First-principles data

LDA on r2SCAN+rVV10 geometries predicts that a shorted capacitor of wurtzite Al0.67Sc0.33N (0001) on Mo(110) and under Ti-ended TiN(111) (8 cation planes thick, ordered alloy with zigzag chains of the rarer cation, bcc Mo and rock-salt TiN strained to fit the film, abrupt single-domain model, at the top electrode) (remark: the same calculation in r2SCAN+rVV10 missed its lab check; the top electrode is strained by up to 5.6%; includes any change in the interface's bonding) has a change in the interfacial barrier E$_{C}$ − E$_{F}$ on ferroelectric switching (P away from minus toward the electrode) of -0.96 eV.
ωB97M-V/SMD//B3LYP-D4 predicts that water attack on cluster-modeled GeO (Ge(OH)-OGeOH) with Ge-O bond rupture in aqueous solution (3 further explicit waters, in pure water, associative path) (remark: this method missed its lab check; no saddle was found, so a constrained structure stands in for it) has an activation free energy from the separated reactants to the first transition state (Ge–O bond formation) at 25 °C of 23.2 kJ/mol.
HSE06 on r2SCAN geometries predicts that an H atom (neighbours In at 1.87 Å (which has 3 O), In at 2.28 Å (5 O), In at 2.43 Å (5 O); nearest O at 2.59 and 2.70 Å) at an O vacancy holding two H (charge 0; as two H on metals; the missing O was bonded to 4 In; nearest metals In at 1.7 Å, In at 2.4 Å, In at 2.4 Å, In at 2.8 Å and Zn at 3.7 Å) in a-In-Zn-O (cation ratio In:Zn = 2:1) (remark: such values missed their lab check, which had only other elements; a learned potential made the glass; includes a lasting rearrangement of the glass) has a quadrupolar coupling C_Q(²H) of 0.040 MHz and a η (EFG) of 0.15.
HSE gives the Ni$_\text{i}$–In$_\text{Si}$ pair in diamond cubic Si (charge 0, spin 1/2, about Cs symmetry, nucleus: In with 4 Si at 2.48 to 2.68 Å and 1 Ni at 2.53 Å, part of the defect, 2.53 Å from the atom with the most spin) (remark: the isotropic part lacks core polarization) a principal ¹¹⁵In hyperfine coupling constant of smallest magnitude of -59.4 MHz, an A(¹¹⁵In) principal value (second largest in magnitude) of -68.7 MHz and a ¹¹⁵In HFC tensor principal value of greatest magnitude of 115 MHz.
rev-vdW-DF2 gives the Al(CH$_{3}$)$_{2}$Cl* → Al(CH$_{3}$)$_{2}$* + Cl* step on a NiAl(110) slab with Al/Ni termination and 2.4 acac per nm² already adsorbed (1.64 nm² cell, acac: acetylacetonate) (remark: this method missed its lab check on clean surfaces' barriers; the saddle has no imaginary mode on a rigid slab; the clean surface's cell may differ in width) a change in transition-state energy from the clean surface, with both energies relative to the gas of -0.13 eV.
LAK on r2SCAN geometries predicts that an O atom (bonded to 1 In and 3 Zn; 2.45 Å from the defect) at an O vacancy with one H 3.7 Å away (charge +1; as H on metal; the missing O was bonded to 3 In and 2 Zn; the metals nearest to the vacant site are Zn at 2.2 Å, In at 2.2 Å, In at 2.3 Å, In at 2.5 Å and Zn at 2.5 Å) in a-In–Ga–Zn–O with cation ratio In:Ga:Zn = 2:1:3 (remark: such values missed their lab check; a learned potential made the glass) has a ¹⁷O quadrupole coupling C_Q (eQV_zz/h) of -1.81 MHz.
rev-vdW-DF2 gives the reaction Ir(acac)(CO)2* → Ir(acac)(CO)* + CO* on Ir(211) precovered with 6.6 CH3 per nm² (1.82 nm² cell, acac: acetylacetonate) (remark: this method missed its lab check on clean surfaces' barriers) an E$_{TS}$ − E$_{IS}$, with the adsorbed reactant as initial state of 0.08 eV, an apparent activation energy relative to the gas-phase reactant of -1.39 eV and a change in transition-state energy from the clean surface, with both energies relative to the gas of 2.94 eV.
r²SCAN predicts that Mg interstitial in a-Ga$_{2}$O$_{3}$ (charge +2, mean over cells) (remark: not checked against measurements; a learned potential made the glass; a lower path may be missing) has an effective migration barrier over 10 Å, measured from the lowest site of 2.85 eV.
rev-vdW-DF2 predicts that the band of the O-H stretch of weakly hydrogen-bonded OH bonded to Si (the lower in wavenumber of 2 such; 2 modes per cell) at the reacting site before the step O-H* + Mo(NMe2)4 → O-Mo(NMe2)3* + HNMe2 on Q³ α-cristobalite SiO$_{2}$(101) surface (4.9 SiOH nm⁻²) (1.6 nm² cell) has an average bond length for the stretching mode of 0.981 Å.
rev-vdW-DF2 predicts that a bilayer of PtSSe (S-Pt-Se from the bottom) in AbC AbC stacking (sites lettered from the bottom, anions in capitals) (remark: not checked against measurements; sensitive to the choice of valence shells) has an interlayer separation measured between the facing planes of atoms of 2.533 Å.
PBE0-D3(BJ) on r2SCAN+rVV10 geometries predicts that the reaction W-O + NH3 → W-NH2 + H-O of one molecule with one W-O bond in amorphous WO3 (at one 1.69 Å bond picked as typical, with the attacked W bonded to 6 O, and the leaving O to 1 W) (remark: the same calculation in r2SCAN+rVV10 missed its lab check on reaction energies; a learned potential made the glass; its cells are open ones, with large voids; the search is unsure in glasses with a metal; the attacked bond doesn't fully break) has a Δ$_{r}$E relative to the infinitely separated molecule and glass, negative if exoergic of 0.16 eV.
r2SCAN on HSE06 geometries predicts that a Na$_\text{C}$ center in C (Fd-3m) (charge -2, spin 1/2, about C3v symmetry, nucleus: C with 4 C at 1.47 to 1.56 Å and 1 Na at 2.46 Å, 1.47 Å from the atom with the most spin, mean of 3 alike) (remark: in a test radical the isotropic part was over 25% off the all-electron value) has an isotropic HFCC for ¹³C of -21.9 MHz and an axial component b of the carbon-13 hyperfine tensor (A∥ = a + 2b) of -0.94 MHz.
HSE predicts that a host oxygen atom close to the GeO$_{2}$/Ge(001) interface (0.8 Å into the Ge from interface 2, total charge +1, reaction: H in a bond of the channel → H on the interface's O) (remark: one path at one site in one model; the bonds that change differ from those named; not checked against measurements) has a forward barrier height of 1.24 eV, a reverse barrier of 2.27 eV and a reaction energy ΔE$_{r}$ (E$_{FS}$ − E$_{IS}$) of -1.03 eV.
r2SCAN+rVV10 predicts that polar Pca2₁ ZrO$_{2}$ with cation-site fractions of 12.5% Sc and 6.25% W (stress-free, one quasi-random Zr26Sc4W2O64 cell, single domain, axis 1 the long one and 3 along the polarization as counted from fluorite) (remark: not checked against measurements) has an elastic stiffness C$_{11}$ of 322 GPa, an elastic stiffness C$_{22}$ of 358 GPa, an elastic stiffness C$_{33}$ of 360 GPa, an elastic stiffness C$_{23}$ of 114 GPa, an elastic stiffness C$_{13}$ of 88 GPa and an elastic stiffness C$_{12}$ of 117 GPa.
RPBE on r2SCAN geometries gives an extra P atom in amorphous W2C (relaxed from the largest voids, mean over sites) (remark: the same calculation in r2SCAN missed its lab check; a learned potential made the glass; an estimate, as the glass settled further at some sites; the glass settled further at some sites; single hops understate the barrier to diffusion) a dissolution energy at the saddle point of the lowest-barrier hop, relative to bulk P of 1.77 eV.
LAK with a full core hole on r2SCAN geometries gives an O atom (neighbours Zn at 1.86 Å (which has 3 O), Ga at 1.92 Å (4 O), Zn at 2.14 Å (5 O), In at 2.27 Å (5 O); 3.47 Å from the defect) at an O vacancy (charge +2; the missing O was bonded to 1 In and 2 Zn; nearest metals Zn at 2.6 Å, Zn at 2.7 Å, In at 3.1 Å, Zn at 3.5 Å and Ga at 3.6 Å) in amorphous InGaZnO4 (cooled at 270 K/ps) (1 eV broadening, energy scale calibrated to ZnO's measured peak) (remark: such values missed their lab check; a learned potential made the glass; includes a lasting rearrangement of the glass) an O K-edge absorption onset at a cross section of 0.25 Mb of 531.92 eV, an O K-edge XAS centroid (528–548 eV) of 538.42 eV, a X-ray absorption peak energy E$_{p}$ (O K edge, 1st of 3 peaks) of 533.5 eV, a photon energy of O K-edge absorption peak 2 of 3 of 537.1 eV and an O K-edge XAS peak energy E$_{peak}$ (3rd of 3) of 545.1 eV.
ωB97X-D3(BJ) predicts that the gas-phase abstraction pathway from B(CH$_{3}$)$_{3}$ + CF$_{3}$ to B(CH$_{2}$)(CH$_{3}$)$_{2}$ + CHF$_{3}$ has a first reactant's reacting C–H bond length of 1.11 Å, a Mayer bond order of the reacting C-H bond in the first reactant of 0.91 and a Hirshfeld charge of the reaction-site C atom in the first reactant of -0.22 e.
harmonic transition-state theory on RPBE//rev-vdW-DF2 gives the reaction Rh(C2H4)2(acac)* → Rh(CH3C(O)CHC(CH2)O)(C2H4)2* + H* on Rh(211) precovered with 5.6 Al per nm² (1.78 nm² cell, acac: acetylacetonate) (remark: it may split as it lands; may be too fast, as any rise to the separated fragments isn't counted) a log10 of the forward rate constant in s⁻¹ at 200 °C of 0.5, a log10 of the forward rate constant in s⁻¹ at 300 °C of 2.3 and a log10 of the forward rate constant in s⁻¹ at 400 °C of 3.7.
r2SCAN+rVV10 predicts that an unsupported (10-10) film of hexagonal (P-3m1) La$_{2}$O$_{3}$, 4 cation layers thick (indexed on a 3.9 × 3.9 × 6.1 Å cell, 2×1 cell, with 2 HF taken up on each face per 48 Å² cell) (remark: not checked against measurements; sensitive to the arrangement of H) has an absolute electrostatic potential energy difference between the vacuum regions on either side of the slab of 0.01 eV.
r2SCAN+rVV10 gives ZnEt2 adsorbed on GaAs(100)-(2×2), ending in As dimers with one H each (coverage 0.78 per nm², intact) a net Bader charge of the adsorbate of -0.04 e and a change in vacuum level on adsorption of -0.08 eV.
LAK on r2SCAN geometries predicts that an In atom (with a share of the trapped electrons; neighbours O at 2.13, 2.21, 2.28 and 2.43 Å; H at 2.22 Å; nearest metal In at 2.73 Å; 1.96 Å from the defect) at an O vacancy holding one H (charge -1; as H on metal; the missing O was bonded to 3 In and 1 Ga; nearest metals In at 2.0 Å, Ga at 2.1 Å, In at 2.2 Å, In at 2.2 Å and Zn at 3.3 Å) in amorphous In-Ga-Zn oxide (In:Ga:Zn = 3:1:2) (remark: such values missed their lab check, which had only other elements; a learned potential made the glass; it may ionize in a larger cell; metals trap two of the electrons, and in HSE06 such forms are almost never as stable as charge +1) has a ¹¹⁵In quadrupole coupling C_Q (eQV_zz/h) of -364 MHz and a η (EFG) of 0.38.
transition-state theory on RPBE predicts that a single Si adatom on the Ni(100) surface (remark: the same calculation in r2SCAN+rVV10 missed its lab check on barriers) has a hopping rate per path in the easiest direction at 25 °C of 0.00025 s⁻¹, a hopping rate per path in the easiest direction at 100 °C of 0.52 s⁻¹, a hopping rate per path in the easiest direction at 250 °C of 3100 s⁻¹ and a hopping rate per path in the easiest direction at 400 °C of 380000 s⁻¹.
optB88-vdW on rev-vdW-DF2 geometries gives an ordered monolayer of the sulfonic acid C6H6O3S (R-SO3H → RSO3* + ½ H2, R = phenyl) on clean TiN(100) surface (4.48 molecules per nm², 2 per cell) (remark: this kind of calculation missed its lab check; such changes were mostly too negative; noisy by about 0.05 eV) a work function change upon coating of 0.38 eV.
r²SCAN predicts that an intact O$_{2}$ molecule in the interstitial space of amorphous In–Ga–Zn oxide (In/Ga/Zn = 1/4/1) (at a site beside a void where it rests at charge 0 as a triplet O2 molecule, with O bonded to no metal, and O bonded to In at 2.50 Å, Fermi level at the conduction band minimum, against O2 gas) (remark: a learned potential made the glass; not checked against measurements, and a related check on crystals missed; without dispersion; one site in one model) has a defect formation energy E^f[X^q] for q = 0 of 1.00 eV, a defect formation energy E^f[X^q] for q = -1 of 0.28 eV and a defect formation energy E^f[X^q] for q = -2 of -0.26 eV.